Calculated properties

When the gas-phase reaction Y(OMe)3 + NH3 → Y(NH2)(OMe)2 + MeOH is calculated with r²SCAN-D4//ωB97M-V (remark: not checked against measurements; the saddle lies below the separated products; the reactants first form a complex; the barrier from the reactants' complex may be much higher), the single-step enthalpy of the transition state relative to separated reactants at 298 K is -32.5 kJ mol⁻¹. When a surface O atom (bonded to H and 3 Mg, and to Mg of the adsorbate; 0.1 Å above the adsorbate-free surface's top heavy atom; one of 2 alike) beside the adsorbed product of the step O-H* + MgCp2 → O-Mg(C5H5)* + CpH on MgO(111) (hydroxylated, bridging OH: 13.1 nm⁻²) (areal coverage of 1.09 per square nanometer) is calculated with r²SCAN on r²SCAN+rVV10 geometries (remark: the product may have lower forms), the atoms-in-molecules (AIM) charge on O in the ground state is -1.47 e and the O Bader charge (core-hole state, incl. hole charge) is -0.96 e. We ran DFT-r2SCAN on W-doped m-HfO₂ (space group P21/c), 12.5% W and 6.25% charge-compensating vacancies on the cation sites (fully relaxed Hf₂₆W₄O₆₄ supercell, one special quasi-random structure) (remark: not checked against measurements) and found that its shortest pseudocubic lattice parameter is 5.109 Å, its bpc (apc ≤ bpc ≤ cpc) is 5.149 Å and its longest pseudocubic lattice parameter is 5.306 Å. We ran DD-r²SCAN on the B_Ga–v_Ga pair in GaN (total spin moment of 1 μB in the -2 charge state and 0 μB in the -3 charge state) (remark: such values missed their lab check) and found that its emission FWHM at 0 K for hole capture in charge state -3 is 0.43 eV. When the aqueous-phase conversion of [Ce(OH)₃(H₂O)₄]⁺ to [Ce(OH)₄(H₂O)₂] with release of H₂O and H⁺ is calculated with r²SCAN-D4/SMD//B3LYP-D4 with 12 explicit outer waters (remark: the same calculation in ωB97M-V/SMD missed its lab check; the method's mean absolute error on like measurements is 2.6 log units), the acid ionization constant (pK_a) at 25 °C is 9.5. When the reaction AsH3(g) → AsH2* + H* (dissociative adsorption) at the two atoms of one dimer (bare Si and bare Si) on clean Si(001)-2×1, with one As atom in the nearest like top site that isn't bonded to the site (2.36 nm² cell) is calculated with transition-state theory on r²SCAN+rVV10 (remark: this method missed its lab check on barriers; a lower path may exist; the adsorbed state is at another site), the log10 of the rate constant in s⁻¹ from the adsorbed state at 400 °C is 8.2, the log10 of the rate constant in s⁻¹ from the adsorbed state at 600 °C is 9.2, the log10 of the rate constant in s⁻¹ from the adsorbed state at 800 °C is 9.8 and the log10 of the rate constant in s⁻¹ from the adsorbed state at 1000 °C is 10.3. When the Asᵢ defect in alpha-OSn [No. 129] is calculated with DD-RSH-CAM, the shortest As–Sn bond length, q = 0 is 2.41 Å and the shortest As–Sn bond length, q = -1 is 2.36 Å. When the gas-phase dissociative electron attachment e⁻ + SbMe2(NHMe) → SbMe2⁻ + NHMe is calculated with r²SCAN-D4//ωB97X-D3(BJ) (remark: not checked against measurements), the thermochemical onset at 0 K is 1.50 eV.